Computed values

compound	symmetry	system	method	remark	result
Au3SnTa12	Fm-3	-	PET-MAD-S 1.6 (machine-learned potential)	-	polycrystalline transverse sound velocity 1.885 km/s; elastic Debye temperature θ_D 241.4 K
(100)-oriented Bi2Ti surface	Fddd	7.2 Å film	rev-vdW-DF2	-	WF 4.3 eV
Zr6TiBi2	P-62m	-	PBEsol+DMFT	-	long-time d-shell moment in the paramagnet (maximum over sites) 0.120 μB; largest unscreened (instantaneous) d-shell local moment 1.645 μB
Ca4La	R-3m	(11-20) surface, 7.6 Å film	vdW-DF-C09	doubtful: it includes the strain energy of another functional's geometry	surface energy per unit area 0.9 J m⁻²
La5IrGa2	Pbam	neutral La vacancy (next to 2 Ir), 32-atom cell	r2SCAN meta-GGA	-	greatest distance moved by any host atom 0.681 Å
ZrTaW14	Cmmm	-	WC	-	near-Fermi-level density of states (DOS, window half-width ≈ 0.4 eV) 0.420 states/eV per atom
(100)-oriented ZnBeGe2As4 surface	I-42m	11.1 Å film	r2SCAN meta-GGA	-	mean distance to the closest neighbouring atom 2.330 Å; z_max − z_min of the slab's atomic positions 10.16 Å; shortest nearest-neighbor distance 2.231 Å
LiNbO3-type MgTiO3	R3c	W substituting for Mg, 1 in 8	DFT-LDA	-	net spin magnetization integrated over the cell 1.997 μB; maximum local spin moment 1.234 μB
(101)-oriented NiRh4 surface	I4/mmm	7.9 Å film	HSE06 hybrid DFT	-	near-Fermi-level density of states (DOS, window half-width ≈ 0.2 eV) 1.068 states/eV per atom
AuSn2Sb	R-3m	(11-20) surface, 6.3 Å film	r²SCAN+SOC	-	WF 4.4 eV
SnGe3O6	R3	-	rev-vdW-DF2	-	V/N 15 Å³/atom
lanthanum zinc titanate (La2ZnTiO6)	P2_1/c	(010) surface, 11.2 Å film	HSE12s	-	ionization potential 6.9 eV
VMoO5	P4/n	In substituting for V, 1 in 4	mBJ	-	net spin magnetization integrated over the cell 2 μB; maximum local spin moment 0.929 μB
RbCrSe2	R-3m	(11-20) surface, 3.8 Å film	mBEEF	-	maximum local spin moment 3.301 μB
MnTlCs2Cl6	Fm-3m	neutral missing Mn atom (v_Mn), 40-atom cell, from the pure elements	r2SCAN meta-GGA	-	formation enthalpy 3.5 eV
InLa2Ge2	P4/mbm	Hg substitutional on In (Hg_In), 1 in 6	r²SCAN+SOC	doubtful: it includes the strain energy of another functional's geometry	substitution energy 0.1 eV
Ga4Al4N5As3	Cm	neutral Al vacancy (next to 4 N), 32-atom cell	DFT (PBEsol)	doubtful: a label or description may not fit the structure that was computed	near-Fermi-level density of states (DOS, window half-width ≈ 0.4 eV) 0.116 states/eV per atom
CoRuP2	P21/m	-	HSE06 hybrid DFT	-	computed band gap 0.0 eV
Au4RhBa8	R-3m	neutral missing Au atom (v_Au) (site 1 of 2), 26-atom cell	r2SCAN meta-GGA	-	average nearest-neighbor outward relaxation at the defect site 0.129 Å; greatest distance moved by any host atom 0.131 Å
(10-11)-oriented hcp aluminum surface	P6_3/mmc	6.5 Å film	HSE06 hybrid DFT	-	near-Fermi-level density of states (DOS, window half-width ≈ 0.2 eV) 0.341 states/eV per atom
Co2PtNi3	C2/m	neutral Pt-on-Co antisite (next to 6 Co and 6 Ni), 36-atom cell	r2SCAN meta-GGA	-	near-Fermi-level density of states (DOS, window half-width ≈ 0.4 eV) 0.987 states/eV per atom; spin polarisation near the Fermi level -70.45 %; net spin magnetization integrated over the cell 36.4 μB; maximum local spin moment 1.983 μB
Sc2PdCuAl4	Amm2	(110) surface, 8.8 Å film	MACE-MPA-0 (machine-learned potential)	-	surface energy per unit area 1.6 J m⁻²
(100)-oriented AlCsTe2 surface	I4/mcm	9.0 Å film	HSE06 hybrid DFT	-	computed direct band gap 3.275 eV
(110)-oriented Cu2Ag3 surface	I4/mmm	5.9 Å film	r2SCAN meta-GGA	-	mean distance to the closest neighbouring atom 2.581 Å; z_max − z_min of the slab's atomic positions 4.119 Å; shortest nearest-neighbor distance 2.382 Å
(11-20)-oriented Cu2NiSr surface	R3m	4.1 Å film	MS1	-	computed band gap 0.0 eV
(101)-oriented AlW4Nb5 surface	P4/mmm	6.4 Å film	r2SCAN meta-GGA	-	surface energy per unit area 3.2 J m⁻²
PdKCsH4	I-4m2	Sr substitutional on Cs (Sr_Cs), 1 in 4	r²SCAN+D3(BJ)	doubtful	net spin magnetization integrated over the cell 0.200 μB; maximum local spin moment 0.011 μB
V2BaF12	P1	nanosheet, 1 layer	HSE06+D3(BJ)	-	EA 6.6 eV
CoCuBaF6	C2	neutral Cu self-interstitial (Cu_i), 27-atom cell	r2SCAN meta-GGA	-	greatest distance moved by any host atom 0.827 Å
PbLiBr3	P2_1/m	Cu substitutional on Pb (Cu_Pb), 1 in 6	PET-OMat-S (machine-learned potential)	-	substitution energy 2.2 eV
(110)-oriented ZnCd3Te4 surface	Pmc2_1	8.6 Å film	DFT (PBEsol)	-	surface energy per unit area 0.4 J m⁻²
NbIr	Pmma	Ga substituting for Ir (site 1 of 2), 1 in 12	DFT-LDA	doubtful: it includes the strain energy of another functional's geometry	substitution energy 0.4 eV